DFT results

Pt3SnBi2 (Cmcm) was studied in r2SCAN meta-GGA, where its Pt-5d N(E$_{F}$) per eV per Pt atom equals 0.30, its Sn-5s N(E$_{F}$) per eV per Sn atom equals 0.13, its Sn-5p N(E$_{F}$) per eV per Sn atom equals 0.30, its Bi-6s N(E$_{F}$) per eV per Bi atom equals 0.056 and its Bi-6p N(E$_{F}$) per eV per Bi atom equals 0.42.